DFT results

| Compound | Space group | System | Method | Result |
|---|---|---|---|---|
| TeAsBr | P6_3mc | - | r2SCAN+D3(BJ) | wavenumber of the lowest-lying optical phonon at the Brillouin zone centre (negative if imaginary) 22.45 1/cm |
| Ta2Ti3Mn | R-3m | - | r2SCAN meta-GGA | wavenumber of the lowest-lying optical phonon at the Brillouin zone centre (negative if imaginary) 119.5 1/cm |
| RbNaZnO2 | C2/c | at the lattice parameters of KNaZnO2 | r2SCAN meta-GGA | wavenumber of the lowest-lying optical phonon at the Brillouin zone centre (negative if imaginary) 62.77 1/cm |
| Cs2AuScH6 | Cm | - | GGA-PBEsol | wavenumber of the lowest-lying optical phonon at the Brillouin zone centre (negative if imaginary) 31.81 1/cm; ε∞ (isotropic average) 3.591; n_avg (long-wavelength limit, mean over directions) 1.895 |
| RbLi2Bi | Fm-3m | - | PET-OMAD-S (machine-learned potential) | wavenumber of the lowest-lying optical phonon at the Brillouin zone centre (negative if imaginary) 78.53 1/cm |
| ordered Cd0.2Mg0.8O | I-4m2 | [001], [100] shear strain component = +2.25% | r2SCAN meta-GGA | wavenumber of the lowest-lying optical phonon at the Brillouin zone centre (negative if imaginary) 78.17 1/cm; ε∞ (isotropic average) 3.245; n_avg (long-wavelength limit, mean over directions) 1.802 |
| Ag2ZnGeSeTe3 | Cm | - | r2SCAN meta-GGA | wavenumber of the lowest-lying optical phonon at the Brillouin zone centre (negative if imaginary) 31.84 1/cm |
| LaNi4Ga | Cmmm | - | PET-OMat-S (machine-learned potential) | wavenumber of the lowest-lying optical phonon at the Brillouin zone centre (negative if imaginary) 94.02 1/cm |